Computed values

monoclinic LuCCl (C2/m, no. 12) | r2SCAN+rVV10 | volumetric mass density 6.70 g/cm^3 | E_compound − E_competing phases 91 meV per atom | cohesive energy (E_coh) 6.01 eV atom⁻¹ | DOS at the Fermi level 0.21 per eV per atom
CoBe4Si (F-43m) | r2SCAN | volumetric mass density 4.08 g/cm^3 | E_compound − E_competing phases 23 meV per atom | cohesive energy (E_coh) 4.25 eV atom⁻¹ | DOS at the Fermi level 0.27 per eV per atom
hexagonal Y5Rh3 intermetallic (P6_3/mcm, no. 193) | PBE | calculated bandgap energy 0.00 eV
cubic thallium rhenium iodide (Tl2ReI6) (Fm-3m, no. 225) | r2SCAN+rVV10 | largest atomic magnetic moment 2.05 μB | saturation magnetization 0.00 T | magnetic energy difference ΔE = E_other − EFM (lowest-energy other order) -30.6 meV per magnetic atom
TcPt (P-6m2) | r2SCAN | mean atomic volume 14.6 Å³/atom
orthorhombic Pa2KRbSi4O14 (Amm2, no. 38) | r2SCAN | mean atomic volume 17.0 Å³/atom
PbHgF6 (R-3) | r2SCAN+rVV10 | magnetization M 0.00 μB/atom
rhombohedral Si2CO6 (R-3m, no. 166) | r2SCAN | mean atomic volume 11.6 Å³/atom